DFT results

Co(acac) adsorbed on Co/Si-terminated CoSi2(110), acac: acetylacetonate | rev-vdW-DF2 | largest C-O bond length inside the adsorbate 1.44 Å | cobalt–carbon bond length in the adsorbate 2.10 Å